r2SCAN with spin-orbit coupling gives AgCdAlTe3 (I-42d) a valence-band-edge spin splitting calculated with r²SCAN of 15 meV, a VBM k-linear spin-splitting strength (r2SCAN+SOC) of 0.36 eV Å, a Rashba contribution to the spin texture at the valence band edge (r2SCAN) of 0.00 %, a uniaxial share of the spin texture around the valence band maximum, calculated with r2SCAN of 50 % and an overall single-axis fraction of the VBM spin texture (r2SCAN) of 50 %. r2SCAN with spin-orbit coupling predicts that Bi2Ge3O9 (P63/m) has a valence-band-edge spin splitting calculated with r²SCAN of 0.000 meV, a VBM k-linear spin-splitting strength (r2SCAN+SOC) of 0.00 eV Å, a Rashba contribution to the spin texture at the valence band edge (r2SCAN) of 0.00 %, a CBM spin splitting (r2SCAN) of 0.000 meV and a r2SCAN k-linear spin-splitting coefficient at the CBM of 0.00 eV Å. r2SCAN with spin-orbit coupling gives Ag3SbS4 (Pmn21) a valence-band-edge spin splitting calculated with r²SCAN of 0.000 meV, a VBM k-linear spin-splitting strength (r2SCAN+SOC) of 0.08 eV Å, a Rashba contribution to the spin texture at the valence band edge (r2SCAN) of 59 %, a uniaxial share of the spin texture around the valence band maximum, calculated with r2SCAN of 99 % and an overall single-axis fraction of the VBM spin texture (r2SCAN) of 99 %. r2SCAN with spin-orbit coupling predicts that CaMg2Bi2 (P-3m1) has a valence-band-edge spin splitting calculated with r²SCAN of 0.000 meV, a VBM k-linear spin-splitting strength (r2SCAN+SOC) of 0.00 eV Å, a Rashba contribution to the spin texture at the valence band edge (r2SCAN) of 0.00 %, a CBM spin splitting (r2SCAN) of 0.000 meV and a r2SCAN k-linear spin-splitting coefficient at the CBM of 0.00 eV Å. r2SCAN with spin-orbit coupling gives LiNbO3-type SnZnO$_3$ a valence-band-edge spin splitting calculated with r²SCAN of 0.000 meV, a VBM k-linear spin-splitting strength (r2SCAN+SOC) of 0.02 eV Å, a Rashba contribution to the spin texture at the valence band edge (r2SCAN) of 0.00 %, a CBM spin splitting (r2SCAN) of 0.000 meV and a r2SCAN k-linear spin-splitting coefficient at the CBM of 0.00 eV Å. r2SCAN with spin-orbit coupling predicts that GaInTe$_3$ (Cc, monoclinic) has a valence-band-edge spin splitting calculated with r²SCAN of 0.000 meV, a VBM k-linear spin-splitting strength (r2SCAN+SOC) of 0.26 eV Å, a Rashba contribution to the spin texture at the valence band edge (r2SCAN) of 83 %, a uniaxial share of the spin texture around the valence band maximum, calculated with r2SCAN of 69 % and an overall single-axis fraction of the VBM spin texture (r2SCAN) of 69 %. r2SCAN with spin-orbit coupling gives In$_5$AuSe$_8$ (P$\bar{4}$2m, tetragonal) a valence-band-edge spin splitting calculated with r²SCAN of 7 meV, a VBM k-linear spin-splitting strength (r2SCAN+SOC) of 0.14 eV Å, a Rashba contribution to the spin texture at the valence band edge (r2SCAN) of 0.00 %, a CBM spin splitting (r2SCAN) of 0.000 meV and a r2SCAN k-linear spin-splitting coefficient at the CBM of 0.36 eV Å. r2SCAN with spin-orbit coupling predicts that ScSbTe$_3$ (R3m, rhombohedral) has a valence-band-edge spin splitting calculated with r²SCAN of 200 meV, a VBM k-linear spin-splitting strength (r2SCAN+SOC) of 2.47 eV Å, a Rashba contribution to the spin texture at the valence band edge (r2SCAN) of 100 %, a uniaxial share of the spin texture around the valence band maximum, calculated with r2SCAN of 50 % and an overall single-axis fraction of the VBM spin texture (r2SCAN) of 50 %. r2SCAN with spin-orbit coupling gives In2TeS2 (I41md) a valence-band-edge spin splitting calculated with r²SCAN of 0.000 meV, a VBM k-linear spin-splitting strength (r2SCAN+SOC) of 0.05 eV Å, a Rashba contribution to the spin texture at the valence band edge (r2SCAN) of 0.00 %, a CBM spin splitting (r2SCAN) of 17 meV and a r2SCAN k-linear spin-splitting coefficient at the CBM of 0.50 eV Å. r2SCAN with spin-orbit coupling gives TaAcO$_4$ (Cmc2$_1$, orthorhombic) a valence-band-edge spin splitting calculated with r²SCAN of 0.000 meV, a CBM spin splitting (r2SCAN) of 24 meV, a r2SCAN k-linear spin-splitting coefficient at the CBM of 0.37 eV Å, a Rashba character of the spin texture around the conduction band minimum in r²SCAN of 89 % and a single-axis share of the spin texture at the conduction band minimum in r²SCAN of 81 %. r2SCAN with spin-orbit coupling predicts that AgGaTeS (Cc) has a valence-band-edge spin splitting calculated with r²SCAN of 22 meV, a VBM k-linear spin-splitting strength (r2SCAN+SOC) of 0.56 eV Å, a Rashba contribution to the spin texture at the valence band edge (r2SCAN) of 34 %, a uniaxial share of the spin texture around the valence band maximum, calculated with r2SCAN of 66 % and an overall single-axis fraction of the VBM spin texture (r2SCAN) of 66 %. r2SCAN with spin-orbit coupling predicts that cubic Rb$_2$Te has a valence-band-edge spin splitting calculated with r²SCAN of 0.000 meV, a Rashba parameter at the VBM (r2SCAN) of 0.00 eV Å, a CBM spin splitting (r2SCAN) of 0.000 meV, a r2SCAN Rashba coefficient α$_R$ at the CBM of 0.00 eV Å and a valley splitting at the valence band maximum (r2SCAN) of 0.000 meV.